According to PBEsol, MnPd₆In intermetallic [I4mm] has a density of states within about 0.4 eV of the Fermi level of 0.787 states/eV per atom, a spin polarisation near the Fermi level of 7.37 % and a largest spin moment on one atom of 3.865 μB.
At the HSE06 level, CaPdGa [P21/c] (+1% biaxial strain in the (100) plane) shows a density of states within about 0.4 eV of the Fermi level of 0.308 states/eV per atom.
According to LDA, BaV3O8 [C2/m] has a density of states within about 0.4 eV of the Fermi level of 0.324 states/eV per atom, a spin polarisation near the Fermi level of 76.46 % and a largest spin moment on one atom of 0.797 μB.
At the rVV10 level, C₆H₁₄AgN₄O₁₂ [P-1] (+1% (001) biaxial strain) (remark: doubtful: the average over energy may be far from the value at the Fermi level itself, and can even change the other way) shows a density of states within about 0.4 eV of the Fermi level of 0.107 states/eV per atom.